Compound	Space group	Functional	Volume [Å³/atom]
Y2ScN3	P-3m1, No. 164	r²SCAN	13.6